(3-aminopropyl)triethoxysilane adsorbed on bare Ru(0001) (adsorbed without dissociation, 0.63/nm²) was studied in rev-vdW-DF2, where its min. d(N–Ru), adsorbate N to surface Ru equals 2.25 angstrom.